Simulation summary

the reaction Ru(CH2CHCHCH2)(CO)3* → Ru(CH2CHCHCH2)(CO)2* + CO* on Ru(0001) was studied in harmonic transition-state theory on rev-vdW-DF2 (remark: this method missed its lab check on barriers), where its log₁₀ of the forward rate constant kf (s⁻¹) at 200 °C equals 6.7, its log₁₀ of the forward rate constant kf (s⁻¹) at 300 °C equals 8.0, its log₁₀ of the forward rate constant kf (s⁻¹) at 400 °C equals 8.9, its log10 of the site-normalized backward rate constant in s⁻¹ at unit coverages, 300 °C equals 8.2 and its log10 of the reactive sticking probability at 300 °C equals 0.0.
*HCOO → *HCO + *O over Mo(111) was studied in harmonic transition-state theory on optB88-vdW//rev-vdW-DF2 (remark: the same calculation in rev-vdW-DF2 missed its lab check on barriers), where its log₁₀ of the forward rate constant kf (s⁻¹) at 200 °C equals 5.7, its log₁₀ of the forward rate constant kf (s⁻¹) at 300 °C equals 7.0, its log₁₀ of the forward rate constant kf (s⁻¹) at 400 °C equals 7.8 and its log10 of the site-normalized backward rate constant in s⁻¹ at unit coverages, 300 °C equals 3.9.
Within harmonic transition-state theory on optB88-vdW//rev-vdW-DF2, the surface reaction cyclo[CH2CH2CHCHCH](ads) → CpH(ads) + H(ads) on Rh(111) (remark: the same calculation in rev-vdW-DF2 missed its lab check on barriers; the saddle is mainly another motion than the bond's breaking) is found to have a log₁₀ of the forward rate constant kf (s⁻¹) at 200 °C of 9.1, a log₁₀ of the forward rate constant kf (s⁻¹) at 300 °C of 9.7, a log₁₀ of the forward rate constant kf (s⁻¹) at 400 °C of 10.2 and a log10 of the site-normalized backward rate constant in s⁻¹ at unit coverages, 300 °C of 6.2.
the Langmuir–Hinshelwood step cyclo[C(CHCH)CHCHCHCH](a) + O(a) → cyclo[C(CHCH)CCHCHCH](a) + OH(a) over Ir(211) was studied in harmonic transition-state theory on r²SCAN+rVV10//rev-vdW-DF2 (remark: the same calculation in rev-vdW-DF2 missed its lab check on barriers), where its log10 of the forward rate constant in s⁻¹ at 200 °C, per site at unit coverages equals -6.8, its log10 of the forward rate constant in s⁻¹ at 300 °C, per site at unit coverages equals -3.3, its log10 of the forward rate constant in s⁻¹ at 400 °C, per site at unit coverages equals -0.8 and its log10 of the site-normalized backward rate constant in s⁻¹ at unit coverages, 300 °C equals -5.0.